When CaF2 (Fm-3m) is measured, the formation enthalpy is -1220 kJ/mol (298 K).
Q: What does r2SCAN+D3(BJ) give for calcium difluoride in No. 225 (fluorite (C1) input geometry) (remark: doubtful: it includes the strain energy of another functional's geometry)?
A: The formation energy from the elements is -4.30 eV per atom.

Q: What does PET-OMAD-S (machine-learned potential) give for Ga2 S1 Se2 in No. 8?
A: The cell volume per atom is 23.3 A^3/atom.